| Crystal | Space group | Case | Method | Remark | Result |
|---|---|---|---|---|---|
| threefold-coordinated Ge atom with one dangling bond and three Ge neighbours, near the interface between GeO2 and Ge(110) | - | 0.9 Å into the Ge from interface 1, total charge 0, reaction: Ge• + H2 → Ge-H + H | RPBE + transition-state theory with a kT/h prefactor | one path at one site in one model; the released atom ends up bonded, not free; may include a change elsewhere in the stack; not checked against measurements | lg(kf/s⁻¹), ZPE-corrected, at 125 °C 4.9; lg(kf/s⁻¹), ZPE-corrected, at 400 °C 8.4; log10 of the backward rate constant in s⁻¹, including ZPE correction, at 125 °C 9.8; log10 of the backward rate constant in s⁻¹, including ZPE correction, at 400 °C 11.3 |
| tetragonal α-cristobalite SiO2(101) with 4.9 singly hydroxylated Si per nm² | - | one impact of a neutral 50 eV Ar atom, normal-incidence trajectory, lateral offset 0.60 Å from H (0.1 Å above top) and 1.31 Å from O (0.3 Å below top), T = 0 K, evaluated when the force on the projectile is greatest | r2SCAN molecular dynamics | the total energy wasn't well conserved; one trajectory, not a mean | projectile kinetic energy Ek 5.38 eV |
| an extra He atom in amorphous Ta36Si14N50 | - | mean over cells, most stable site half filled in equilibrium with ideal He gas | PBEsol on rescaled r2SCAN geometries | not checked against measurements; a cell of the glass isn't fully settled; the glass itself settled at a site, which makes this unsure; a most stable site has a host atom moved to another place, and a lower one may have been missed; a learned potential made the glass | log10 gas pressure (bar, 25 °C) 17.2; log10 gas pressure (bar, 100 °C) 14.9; log10 gas pressure (bar, 400 °C) 10.9 |
| zinc-blende SiGe | F-43m | Se on Si's site, an ordered alloy, charge +1, spin 1/2, about Td symmetry, nucleus: Ge with 4 Si at 2.40 Å, 6.6 Å from the atom with the most spin, mean of 12 alike | DFT-HSE06 | - | spin density integrated over the atom's Voronoi cell 0.001 electrons; spin-up minus spin-down s occupation in the atom's PAW sphere 0.001 electrons |
| monoclinic HfO2 | - | fluorine–indium defect pair (FO–InHf), charge -1, spin 1/2, on the O site with 3 Hf at a mean 2.08 Å, about C1 symmetry, nucleus: In with 6 O at 2.16 to 2.41 Å and 1 F at 2.28 Å, part of the defect and with the most spin | DD-PBE0 on HSE06 geometries | this charge is never the stable one; the isotropic part lacks core polarization | A_iso(¹¹⁵In) 12797 MHz; axial component of the ¹¹⁵In hyperfine tensor, (A∥ − a_iso)/2 12.2 MHz |
| amorphous indium-zinc oxide (1:2 In:Zn) | - | O atom (bonded to 4 Zn; 3.66 Å from the defect) at an O vacancy holding one H (charge +1; as H on metal; the missing O was bonded to 4 Zn; nearest metals Zn at 1.8 Å, Zn at 1.8 Å, Zn at 2.0 Å, Zn at 2.4 Å and Zn at 3.1 Å) | HSE06 on r2SCAN geometries | such values missed their lab check; a learned potential made the glass | ¹⁷O quadrupolar coupling constant C_Q 2.68 MHz |
| amorphous indium-gallium oxide (1:2 In:Ga) | - | O atom (of a hydroxyl; neighbours Ga at 2.03 Å (which has 5 O), Ga at 2.03 Å (5 O), In at 2.15 Å (6 O); H at 0.971 Å; 0.97 Å from the defect) at an O vacancy holding two H (charge +2; as one H on metal and a hydroxyl; the missing O was bonded to 2 In and 1 Ga; nearest metals Ga at 1.9 Å, In at 2.7 Å, Ga at 3.0 Å, Ga at 3.2 Å and In at 3.4 Å) | DFT-r2SCAN | such values missed their lab check; a learned potential made the glass | ¹⁷O quadrupolar coupling constant C_Q -6.37 MHz; asymmetry parameter η of the electric field gradient tensor 0.39 |
| CdI2-type ZnCl2 layer stacked antiparallel on HfS2 in the AbC AcB configuration | - | stacking listed bottom to top, anions in uppercase, layers strained to a common in-plane lattice constant | HSE06-D3(BJ) on r2SCAN+rVV10 geometries | not checked against measurements | electrostatic potential of the top vacuum region relative to the bottom one 56.2 mV |
| single P atom on free-standing h-BN (monolayer), four-atom vacancy of one N and its three neighbours, 6 rim atoms → O | - | permeation TS | r2SCAN+rVV10 | - | separation from the middle plane of the host sheet 0.04 angstrom; partial charge on P (Bader) -0.01 e; atomic magnetic moment of P, integrated over the PAW sphere 0.43 μ_B; shortest distance between the guest P and the O atoms of the sheet 2.58 angstrom; shortest distance between the guest P and the B atoms of the sheet 2.96 angstrom; largest shift in position of a sheet atom 0.62 angstrom |
| Bi_4/TiO2(110) (rutile, clean surface) | - | lowest-energy flat-lying configuration | r2SCAN+rVV10 | depends on the slab's thickness | d_min(Bi-Bi) in the cluster 2.99 angstrom; minimum distance to surface O atoms 2.18 angstrom; net Bader charge of the cluster 0.78 e; net spin magnetization of the cluster by Hirshfeld partitioning 0.0 μ_B; cluster adhesion energy referenced to the unrelaxed gas-phase cluster in its supported shape (positive means bound) 2.09 eV |
| Si | - | tin–carbon defect pair (Sn_Si–C_i), N↑ − N↓ equivalent to 1 μB at q = +1 and 0 μB at q = 0 | DD-r2SCAN | such values missed their lab check | PL FWHM (0 K, electron capture, initial charge +1) 0.13 eV; full width at half maximum of the emission band at 0 K for hole capture at charge 0 0.12 eV |
| SiH2Cl2* → SiH2Cl* + Cl* step on NbSi2(10-12) with Si termination and 9.1 Cl per nm² preadsorbed | - | slab area 1.53 × 10⁻¹⁴ cm² per cell | rev-vdW-DF2 | not checked against measurements; the surface itself rearranges; the layer rearranges into a lower form than its reference; an adsorbed state may be short-lived; it may split as it lands; the layer rearranges into a higher form than its reference, and a lower one may exist; the layer has a lower arrangement that the search missed; the search may have missed a lower arrangement of the layer; may include a further rebuilding of the surface | ΔrE for separately adsorbed species 0.11 eV |